Computed values

ordered AlP0.4As0.6 in Imm2, orthorhombic / TASK / calculated band gap: 2.26 eV
Ga3Ca3Si2SbO14 in P321, trigonal / DD-RSH-CAM / calculated band gap: 7.38 eV